Calculated properties

- CsRbLa2O4 [P-6m2], (11-20) surface, 9.3 Å film: HSEsol calculated band gap 2.62 eV
- lanthanum rhodium selenide La3RhSe2 [I4/mmm], (100) face, 8.5 Å thick film: r2SCAN calculated band gap 0.00 eV